DFT results

## hydroxylated m-HfO₂(001) slab with 7.6 bridge-bonded OH per nm² of surface, surface Hf atom (bonded to 6 O, and to N of the adsorbate; 0.9 Å below the adsorbate-free surface's top heavy atom) beside the adsorbed product of the step O-H* + O-Hf(NEtMe)3* → (O)2Hf(NEtMe)2* + HNEtMe (earlier: Hf(NEtMe)4 binds at O-H and loses NEtMe as HNEtMe), coverage 0.95 per nm²
PBEsol ΔSCF on r²SCAN+rVV10 geometries results
remark: its lab check passed, but had no case like this; the product may have lower forms; less sure for a transition metal in a compound
core-level Hf 4f7/2 binding-energy shift (relative to the substrate's own line): -0.07 eV